DFT results

SrZnOsO5 (C2/c) by r²SCAN → enthalpy of formation -1.82 eV/atom
Li2ZnB2O5 (P1, no. 1) by r²SCAN → enthalpy of formation -2.36 eV/atom